We ran transition-state theory on optB88-vdW//r2SCAN+rVV10 on the reaction O-H* + GaMe3 → O-GaMe2* + CH4 (GaMe3 = trimethylgallium) at a full inhibitor layer of (dimethylamino)trimethylsilane (bound by SiMe3(NMe2) + H* → SiC3H9* + C2H7N; 2.8 per nm²), less one molecule per cell, on a-SiO<sub>2</sub> with a surface OH coverage of 4.1 per nm² (1.45 nm² cell, gas at 10 Pa) (remark: not checked against measurements; one patch of a glass that a learned potential made; the slab has a lower form; with estimated vibrations) and found that its log₁₀ of the net reaction rate per surface site (s⁻¹) at 150 °C, side reactions ignored is -4.0, its log₁₀ of the net reaction rate per surface site (s⁻¹) at 250 °C, side reactions ignored is -3.7 and its log₁₀ of the net reaction rate per surface site (s⁻¹) at 350 °C, side reactions ignored is -3.4.

We ran transition-state theory on HSE06-D3(BJ)//r2SCAN+rVV10 on trichloro(cyclopentadienyl)hafnium adsorbed on a full inhibitor layer of acetylacetone (enol) (bound by Hacac + OH* → C5H7O2* + H2O; 3.3 per nm²) on a-HfO<sub>2</sub> with a surface OH coverage of 6.7 per nm² (1.19 nm² cell) (remark: not checked against measurements; one patch of a glass that a learned potential made; with estimated vibrations) and found that its log10 k<sub>des</sub> (k<sub>des</sub> in s⁻¹) for desorption of the intact molecule at 150 °C is 10.6, its log10 k<sub>des</sub> (k<sub>des</sub> in s⁻¹) for desorption of the intact molecule at 250 °C is 12.0 and its log10 k<sub>des</sub> (k<sub>des</sub> in s⁻¹) for desorption of the intact molecule at 350 °C is 12.9.

We ran r2SCAN+rVV10 on tricarbonyl(trimethylenemethane)ruthenium adsorbed on a full inhibitor layer of phenylphosphonic acid (bound by PhPO3H2 → PC6H6O3* + ½ H2; 4.5 per nm²) on bare (100) face of TiN (1.78 nm² cell) (remark: not checked against measurements; its electronic state is in doubt) and found that its molecular adsorption energy (negative if bound) is -0.41 eV.

We ran r2SCAN+rVV10 on the reaction Mn(EtCp)2 → Mn(EtCp)* + EtCp* (Mn(EtCp)2 = bis(ethylcyclopentadienyl)manganese) on bare Cu(111) (0.88 nm² cell) (remark: this method missed its lab check on barriers; crowded by its periodic images; includes a change of spin, on which the methods differ by about 1 eV) and found that its activation energy from the adsorbed state is 0.17 eV.

We ran rev-vdW-DF2//r2SCAN+rVV10 on the reaction [C4H9S]* + TiBr4 → Br* + [C4H9S]TiBr3 at a full inhibitor layer of butanethiol (bound by BuSH → C4H9S* + ½ H2; 5.7 per nm²) on clean Ru(0001) (1.57 nm² cell) (remark: not checked against measurements) and found that its net reaction energy with reactants and products at infinite separation is 1.39 eV.